formula	space group	case	expt.	functional	remark	result
Cu2 Hf2 In1	P4<sub>2</sub>/mnm	(1 0 1) facet	-	DFT-r2SCAN	-	work function 4.23 eV
Ca16 Cl1 F7 N8	P-1	-	-	DFT-HSE06	-	volume 16.0 Å³/atom
Al1 Fe3 Sc2	P6<sub>3</sub>/mmc	(10-11) facet	-	DFT-r2SCAN	-	work function 3.30 eV
Ba5 In2 O2	C2/m	-	-	r2SCAN+rVV10	-	volume 34.2 Å³/atom
Fe1 Ge1 Ta1	Pnma	(1 1 2) facet, no spin	-	DFT-PBEsol	-	surface energy 2.23 J/m2
Cu8 Ga7 Nb1 O16	P1	-	-	DFT-r2SCAN	-	bulk modulus 78 GPa
Sc1 Se3 Y1	Pnma	-	-	G0W0 with spin-orbit coupling	-	theoretical band gap 2.51 eV
Ba4 Co1 O6	R-3c	(11-20) facet, no spin	-	r2SCAN+rVV10	-	surface energy 0.88 J/m2
tristrontium silicate (Sr<sub>3</sub>SiO<sub>5</sub>)	I4/mcm	-	-	r2SCAN+rVV10	-	magnetic moment 0.00 μB/atom
In2 S2 Se1	Cc	-	-	DFT-r2SCAN	-	density 4.43 g/cm³; energy above competing phases 34 meV/atom; cohesive energy 3.35 eV/atom
TiMo4	R-3m	-	-	DFT-r2SCAN	54% if the elements aren't told apart	share of the equilibrium shape on its main form of face 27.6 %
Mg4Al	C2/m	(10-1) surface	-	r2SCAN+rVV10	-	work function 3.74 eV
NiGa7Al24N32	Cm	-	-	DFT-r2SCAN	the magnetic order is undecided	magnetic moment 0.05 μB/atom
AsTe	Fm-3m	(311) surface	-	r2SCAN+rVV10	-	work function 4.42 eV
In3 La1 S6	P2<sub>1</sub>/m	-	-	DFT-HSE06	-	formation energy -1.09 eV/atom
GaAlSe3	Cc	Ga vacancy	-	the study of a defect (r2SCAN+rVV10, against HSE06's band edges, with one trapped carrier's self-interaction removed)	-	defect's formation energy in mid-gap, under the growth that favours it 1.19 eV
Ge1 N1 Zr3	Cmcm	-	-	DFT-r2SCAN	-	shear modulus 97 GPa; Young's modulus 244 GPa
bcc iron	-	-	mean surface energy 2.1 J/m² (bcc)	DFT-r2SCAN	-	mean surface energy of the equilibrium shape 2.529 J/m²; flatness of the equilibrium shape 1; elongation of the equilibrium shape 1; sphericity of the equilibrium shape 0.98; formation energy of a 5 nm particle 0.227 eV per atom
CaBi2S4	R-3m	-	-	a calculation of effective masses (r2SCAN on HSE06+D3's structure, without spin-orbit coupling)	-	hole mass in the lightest direction 0.48 mₑ; hole mass in the heaviest direction 1.90 mₑ; density-of-states mass of the holes 0.65 mₑ; holes' distance to the next band at their edge 1.38 eV; holes' least distance to the next band, among the states near their edge 1.01 eV; distance from the holes' edge to the other spin's 0.00 eV
Ti2NbO6	P42/mnm	-	-	PBE0	-	theoretical band gap 2.15 eV
Ag2 O4 Si1 Zn1	Pc	-	-	DFT-r2SCAN	-	binding energy of a hydrogen-like donor 67.9 meV; orbital radius of a hydrogen-like donor 11.4 Å; static permittivity that screens a point charge 9.4
NiWO4	P2/c	neutral O vacancy	-	r2SCAN+U	-	change of the net moment by a vacancy 0.00 μB
Ba2 Mg15 Na2	R-3m	-	-	r2SCAN+rVV10	-	volume 27.3 Å³/atom
Ni3 Pd4	C2/m	-	-	DFT-r2SCAN	-	volume 13.3 Å³/atom
Hf1 O8 Zr3	P-1	-	-	DFT-r2SCAN	-	depth of the self-trapped hole's level 1.12 eV; hole self-trapping energy 0.34 eV; depth of the level of a hole self-trapped on O 1.12 eV
Sn8IrW7O32	P1	-	-	DFT-r2SCAN	the magnetic order is undecided	magnetic moment 0.02 μB/atom
Cu2 Dy1 Ge2	I4/mmm	-	-	DFT-PBEsol	-	bulk modulus 116 GPa
WAlSi	P3212	(11-20) surface	-	DFT-r2SCAN	-	surface energy 2.40 J/m2
stibnite antimony sulfide	Pnma	-	formation enthalpy -151.4 kJ/mol (stibnite, 298.15 K)	r2SCAN+rVV10	-	formation energy -0.32 eV/atom
Ba1 Cu2 Se2	Pnma	neutral Cu vacancy defect, Cu-rich	-	DFT-r2SCAN	-	formation energy -0.30 eV
Ti2MoPd	P4/mmm	(103) surface	-	r2SCAN+rVV10	-	surface energy 2.56 J/m2
Cr1 Mn3 O16 P4	Pm	neutral Cr vacancy defect, Cr-rich	-	r2SCAN+U	-	formation energy 9.86 eV